Simulation summary

Within MACE-MPA-0 (machine-learned potential), a neutral Al interstitial in Ga5AlAs6 [P3m1] (36-atom cell, from the pure elements) is found to have a formation energy of 1.40 eV.

Within DFT-PBE, ScNi2Si2 [I4/mmm] is found to have a lattice constant a of 3.815 Å and a lattice constant c of 9.611 Å. When ScNi2Si2 (I4/mmm) is measured, a = 3.806, c = 9.579 Å (tetragonal).

SnSiO4 [P2] was studied in DFT-PBEsol, where its formation energy equals -2.08 eV/atom.

A freestanding sheet of SnMoO5 [P2_1/m] (2 layers) was studied in HSE06@PBE, where its theoretical smallest direct gap equals 4.617 eV.

Within PW91, CrTaC2 [R-3m] is found to have a density of states within about 0.2 eV of the Fermi level of 0.428 states/eV per atom, a mean Fermi velocity of 4.331 10⁵ m/s, a spin polarisation near the Fermi level of 28.19 % and a largest spin moment on one atom of 1.941 μB.

Neutral antisite Zr on the Hf sublattice (Zr_Hf) in HfZrC2 [R-3m] (28-atom cell) was studied in optB86b-vdW, where its density of states within about 0.4 eV of the Fermi level equals 0.157 states/eV per atom.

A (1 1 1) slab of alpha-Sn (15.1 Å film, hydrogen-capped) was studied in r2SCAN+rVV10, where its electron affinity equals 4.46 eV.

SnSSe [Cm] was studied in PBE+D3(BJ), where its volume equals 24.0 Å³/atom.

Within PET-OMat-S (machine-learned potential), a (1 1 0) slab of chalcopyrite CuAlTe2 (6.5 Å film) is found to have a surface energy of 0.28 J/m2.

Within DFT-PBE, a neutral Li interstitial in SnGeSb2Te5 [Cm] (36-atom cell, from the pure elements) (remark: doubtful: it includes the strain energy of another functional's geometry) is found to have a formation energy of -1.59 eV.

Within DFT-PBE, Ag2As2S3TeSe2 [Cm] (remark: doubtful: the cell and its end members may not have kept one structure) is found to have an energy of mixing from Ag2As2S3Te3 and Ag2As2S3Se3 in the Cm structure of -5.476 meV/atom.

Within DFT-PBE, CsBr [I4/mmm] (under -1.5% of biaxial strain in the (001) plane) is found to have a lattice constant a of 5.145 Å and a lattice constant c of 7.419 Å.

A slab model of the (110) surface of IrCoAl2 (about 8 Å thick, with Ge for the outermost Al) was studied in DFT-PBE, where its density of states within about 0.2 eV of the Fermi level equals 0.523 states/eV per atom.

Within DFT (LDA), a (1 1 0) slab of rock-salt PbSe [Fm-3m] (8.7 Å film) is found to have an electron affinity of 3.91 eV. Measurements on PbSe (Fm-3m) find an electron affinity of 4.2 eV.

Within DFT-PBEsol, In substituting for Zn in MgZnO2 [Cm] (under -1.5% of biaxial strain in the (10-10) plane ({211} on the underlying cubic axes), 1 in 9) is found to have a substitution energy of 1.14 eV.

Within DFT-PBEsol, a (0 1 0) slab of Nb2Cr2CN [P2_1/m] (6.1 Å film) is found to have a mean distance to the nearest neighbour of 2.002 Å, a distance between the film's outermost nuclei of 4.653 Å and a shortest distance between two atoms of 1.884 Å.